Calculated properties

## Y3AsS2 (100) (space group Immm), slab thickness = 7.9 Å
PBEsol results
workfunction: 3.08 eV

## Sr2PtPd3Ga4 (space group P-4m2), neutral Pd vacancy (4-fold site), 30-atom cell, from the pure elements
PET-OMat-S (machine-learned potential) results
energy of formation: 1.15 eV

## V5B2P (space group I4/mcm)
r2SCAN results
lattice constant a: 5.706 Å
unit cell dimension c: 10.55 Å

## Sr2AsCl (11-20) (space group R-3m), slab thickness = 11.1 Å
PBEsol+D3(BJ) results
remark: doubtful: it includes the strain energy of another functional's geometry
surface energy per unit area: 0.90 J m⁻²

## Nb4AuSiC2 (space group P-6m2)
BEEF-vdW results
remark: doubtful: it includes the strain energy of another functional's geometry
formation enthalpy: -0.49 eV/atom

## Nb2Se (100) (space group C2/m), slab thickness = 20.8 Å
r2SCAN results
workfunction: 3.92 eV

## Ag2HgSnS2Te2 (space group C2), substitutional indium on the mercury site, substitution level 1/4
PBEsol results
substitutional energy: -0.29 eV

## ordered Sn0.25Si0.75O2 (space group P-4m2)
MACE-MPA-0 (machine-learned potential) results
highest Gamma-point phonon wavenumber of the calculated cell: 1179 cm^-1

## Ca3SiO5 (space group P63mc), Al substituting for Si, 1 in 4
r2SCAN results
lattice constant a: 7.290 Å
unit cell dimension c: 5.261 Å
average distance from the dopant site to its 4 nearest neighbors: 1.763 Å
relative variation of the volume per atom: -1.117 %

## MgPt2Si2 (010) (space group C2/m), slab thickness = 13.7 Å
HSE06 results
workfunction: 4.30 eV

## InSiTe3 (space group C2/m), sheet, 1 layer
HSE06+D3 results
electron affinity χ: 4.19 eV

## AuAg2In (space group P4/mmm), substitutional lead on the indium site, substitution level 1/8
r2SCAN results
lattice constant a: 4.154 Å
unit cell dimension c: 4.311 Å
average distance from the dopant site to its 12 nearest neighbors: 3.034 Å
relative variation of the volume per atom: 1.307 %

## Sr4RuGaO8 (space group Cmmm), substitutional sodium on the strontium site (site 2 of 2), 12.5% Na-doped
r2SCAN results
remark: not the ground state
lattice constant a: 5.509 Å
b lattice parameter: 12.41 Å
unit cell dimension c: 5.510 Å
average distance from the dopant site to its 9 nearest neighbors: 2.713 Å
relative variation of the volume per atom: -1.102 %

## TiVMoCo (space group F-43m)
TM results
electronic DOS in a window of about ±0.4 eV centered on the Fermi energy: 0.787 states/eV per atom

## Mg2BrI3 (space group Pm), sheet, 3 layers
rVV10 results
electron affinity χ: 3.10 eV

## Ag2HgGeSSe3 (010) (space group Cm), slab thickness = 8.3 Å
HISS results
ionization potential: 6.78 eV

## Ca3N2 (space group P-3m1), (10-11) surface, 14.8 Å film
r2SCAN results
surface energy per unit area: 0.77 J m⁻²

## In3Se4, substitutional lead on the indium site (6-fold site) in a sheet, substitution level 1/12
SCAN+rVV10 results
electronic DOS in a window of about ±0.4 eV centered on the Fermi energy: 0.182 states/eV per atom

## TiSe (space group Pnma)
LDA results
remark: doubtful: it includes the strain energy of another functional's geometry
formation enthalpy: -1.24 eV/atom
observed: TiSe (phase not stated): formation enthalpy = -222 kJ/mol (298.15 K, provisional value, uncertainty 42 kJ/mol, phase homogeneity range uncertain, calorimetry)

## NaAg4Cl5 (space group I4/mmm), (100) surface, 5.8 Å film
r2SCAN results
remark: doubtful: the cells may differ in a second way, such as a distortion that only some of them made, so their differences needn't come from the stated change
ionization potential: 5.62 eV

## V2Co2Zn (101) (space group P4/mbm), slab thickness = 9.9 Å
LDA results
remark: doubtful: it includes the strain energy of another functional's geometry
surface energy per unit area: 3.25 J m⁻²

## Cd2HgC3N6 (space group C2/m)
SCAN+rVV10 results
electron effective mass: 0.84 m_0

## Pd5Sn (space group R32)
r2SCAN+SOC results
atomic volume: 15.6 Å^3/atom

## ordered Pt2AgSe1.5S1.5 (space group P3m1)
PET-OMat-S+D3(BJ) (machine-learned potential) results
bulk modulus B0: 78 GPa